{"compound": "bare Ir(111) slab", "system": "surface Ir atom (bonded to 9 Ir, and to Cl and Zr of the adsorbate; 0.1 Å above the adsorbate-free surface's top heavy atom) beside intact adsorbed ZrCl4, surface concentration Γ = 0.98 nm⁻²", "method": "r2SCAN on r2SCAN+rVV10 geometries", "ground-state Bader charge of Ir [e]": -0.02, "Bader charge on core-ionised Ir, counting the hole's positive charge [e]": -0.16}